Calculated properties

With TASK, we obtain for the oxygen vacancy with added NH near the interface of Al$_{2}$O$_{3}$ on silicon(001) (0.2 Å into the amorphous Al2O3 from interface 1, the upper (001) face of Si against Al2O3) (remark: one site in one model; one charge is only metastable; the passivant doesn't stay bonded at the defect; its rebonding leaves an atom further out short of a bond; the same calculation in HSE06 missed its lab check) an ε(0/-1) − E$_{VBM}$, Si of 1.19 eV, an ε(0/-2) − E$_{VBM}$, Si of 1.25 eV and an ε(-1/-2) − E$_{VBM}$, Si of 1.31 eV.

Calculations on a B atom (in B2H6; bonded to 3 H, and to O of the surface) of reacted B2H6 (rearranged) on hexagonal La$_{2}$O$_{3}$(0001) hydroxylated to 10.0 OH groups/nm² (coverage 0.83 per nm²) with r2SCAN ΔSCF on r2SCAN+rVV10 geometries (remark: its lab check passed, but had no case like this; one of several forms of this termination; the surface is metastable, as it has a lower form; other products may be lower; a little less sure, as it converged slowly) yield a B 1s BE (vs. E$_{vac}$ of the adsorbate-free surface, one-point calibration to experiment) of 193.72 eV.

Calculations on Sb on S's site in Zn4SeS3 (space group P-43m) (an ordered alloy) with HSE06 (remark: this charge state isn't settled) yield a Sb–S nearest-neighbour bond length for charge +5 of 2.50 Å, an antimony displacement from the lattice site in the +5 charge state of 1.87 Å, a Sb–Zn nearest-neighbour bond length for charge +2 of 2.70 Å, an antimony displacement from the lattice site in the +2 charge state of 0.43 Å, a Sb–Zn nearest-neighbour bond length for charge +1 of 2.67 Å and an antimony displacement from the lattice site in the +1 charge state of 0.01 Å.

Calculations on an O atom (neighbours Ga at 1.81 Å (which has 4 O), Zn at 1.96 Å (4 O), Zn at 2.13 Å (6 O)) in amorphous Ga-Zn mixed oxide with a molar Ga-to-Zn ratio of 5:1 (defect-free, quenched sample 5) with r2SCAN ΔSCF (remark: not checked against measurements; a learned potential made the glass) yield a XPS chemical shift ΔE$_{b}$ of the O 1s level relative to its mean in the defect-free film of -0.62 eV.

With r2SCAN, we obtain for diffusion of the pair of substitutional S and a vacancy on Cu sites along the (101)[010] symmetric tilt grain boundary in θ-CuAl2 (remark: not checked against measurements; the defect's lowest form includes an antisite, and might come apart; a lower structure of the clean boundary exists) a segregation energy referenced to the identical defect in bulk CuAl$_{2}$ (negative values favor segregation) of -0.90 eV.

With r2SCAN, we obtain for Mg on Zn's site next to a vacancy of In in InGaZnO4 (space group P2/m) (with its cations ordered, on the In site with 6 O neighbours at a mean 2.19 Å, net spin 2 μB at charge -1 and 1 μB at charge -2) (remark: the same atoms are lower as another defect; such energies were too low in their lab check) an E$_{em}$ for electron capture at q = -1 (vertical, if radiative) of 0.83 eV and a vertical photoionization energy for hole emission from charge state -1 of 0.96 eV.

Calculations on Y on Hf's site next to interstitial Li in monoclinic HfO2 (space group P21/c) (charge 0, atom: Li with 5 O at 1.82 to 2.15 Å and 3 Hf at 2.43 to 2.85 Å, part of the defect) with PBEsol ΔSCF on r2SCAN geometries (remark: such values missed their lab check, which had only other elements) yield a Li 1s XPS chemical shift vs. Li on the Hf site (q = -3) of 0.72 eV.

Calculations on the dissociation of SiH$_{3}$N(CH$_{3}$)$_{2}$* into SiH$_{2}$N(CH$_{3}$)$_{2}$* and H* on the Si-terminated (112) surface of tetragonal WSi$_{2}$ precovered with 14.5 Si/nm² (1.24 nm² cell) with RPBE//rev-vdW-DF2 (remark: the search may have missed a lower arrangement of the layer; it binds differently on the clean surface) yield a ΔE$_{a}$,app (covered − clean), with gas-phase reference states of 0.53 eV.